Calculated properties

Ba2 S3 Zn1 in Pnma, No. 62, Cu-for-Zn substitution by the study of a defect (r2SCAN, against HSE06's band edges) -> mid-gap defect formation energy in the most favourable chemical-potential limit -0.10 eV
Ba1 O4 Sr1 Ti1 in Pnma, No. 62, La-for-Sr substitution by the study of a defect (r2SCAN, against HSE06's band edges) -> mid-gap defect formation energy in the most favourable chemical-potential limit -2.27 eV
Be3 S2 Se1 in Pmc21, No. 26, N-for-Se substitution by the study of a defect (r2SCAN, against HSE06's band edges) -> mid-gap defect formation energy in the most favourable chemical-potential limit 0.01 eV
Al2 Se5 Zn2 in P21, No. 4, As-for-Se substitution by the study of a defect (r2SCAN, against HSE06's band edges, with one trapped carrier's self-interaction removed) -> mid-gap defect formation energy in the most favourable chemical-potential limit 0.21 eV
Al2 As6 Ca5 in Pbam, No. 55, interstitial H atom by the study of a defect (r2SCAN+rVV10, against HSE06's band edges) -> mid-gap defect formation energy in the most favourable chemical-potential limit 1.26 eV
Zn2GaPN4 in Pm, Cu on Ga's site by the study of a defect (r2SCAN, against HSE06's band edges, with one trapped carrier's self-interaction removed) -> mid-gap defect formation energy in the most favourable chemical-potential limit 2.66 eV
ZnAl(PO4)F2 in Pna21, interstitial Ru by the study of a defect (r2SCAN, against HSE06's band edges) -> mid-gap defect formation energy in the most favourable chemical-potential limit 6.37 eV, Ru_i formation energy (E_F at midgap, elemental Ru reference) 6.37 eV
rock-salt baria, K-for-Ba substitution by the study of a defect (r2SCAN, against HSE06's band edges, with one trapped carrier's self-interaction removed) -> mid-gap defect formation energy in the most favourable chemical-potential limit -0.69 eV
rock-salt SrO in Fm-3m, N on O's site by the study of a defect (r2SCAN, against HSE06's band edges) -> mid-gap defect formation energy in the most favourable chemical-potential limit 1.06 eV
wurtzite CuI in P63mc, interstitial H by the study of a defect (r2SCAN+rVV10, against HSE06's band edges) -> mid-gap defect formation energy in the most favourable chemical-potential limit 1.24 eV
Al1 N4 V1 Zn2 in Pc, No. 7, Ag-for-Zn substitution by the study of a defect (r2SCAN, against HSE06's band edges) -> mid-gap defect formation energy in the most favourable chemical-potential limit 3.01 eV
ordered BeTe0.5Se0.5 in I-42d, No. 122, As-for-Se substitution by the study of a defect (r2SCAN+rVV10, against HSE06's band edges) -> mid-gap defect formation energy in the most favourable chemical-potential limit 0.06 eV